Calculated properties

Crystal  Symmetry  Theory  Remark  E_form [eV atom⁻¹]  experiment
InNaO  P4/mmm  PBEsol  doubtful: it includes the strain energy of another functional's geometry  -0.95  -
Na4PbO3  Cc  PBEsol  -  -1.28  -
In2AlBN4  Cm  PET-OMAD-S (machine-learned potential)  -  -0.33  -
HfTa2Nb3C6  Cm  PBE  doubtful: it includes the strain energy of another functional's geometry  -0.71  -
PbRuO4  Cmmm  MACE-MPA-0 (machine-learned potential)  -  -1.02  -
Cu2PbP2Cl2  Fmm2  PBE+D3(BJ)  -  -0.21  -
CdSnS2  P4mm  rev-vdW-DF2  -  -0.37  -
rock-salt GeS  Fm-3m  PBEsol  -  -0.36  GeS (Pnma): formation enthalpy -69 kJ/mol (298 K)